With r2SCAN on HSE06 geometries, we obtain for the Au_{Si}–Bi_{Si} pair in c-Si (charge -1, spin 1/2, about C1 symmetry, nucleus: Si with 4 Si at 2.36 to 2.37 Å, 3.81 Å from the atom with the most spin, mean of 2 alike) (remark: the isotropic part lacks core polarization) an isotropic HFCC of ²⁹Si of -29.0 MHz and an axial spin-dipolar term b of the ²⁹Si A-tensor (A∥ = a_iso + 2b) of -3.86 MHz. With DD-PBE0 on HSE06 geometries, we obtain for the N_{C}–Si_{C} pair in 4H-SiC (4H polytype, charge 0, spin 1/2, on the hexagonal site of C and the quasi-cubic site of C, about Cs symmetry, nucleus: Si with 3 C at 1.87 to 1.90 Å and 1 N at 1.88 Å, 2.78 Å from the atom with the most spin) (remark: this charge is never the stable one; the isotropic part lacks core polarization) an isotropic HFCC of ²⁹Si of -9.14 MHz and an axial spin-dipolar term b of the ²⁹Si A-tensor (A∥ = a_iso + 2b) of -6.81 MHz.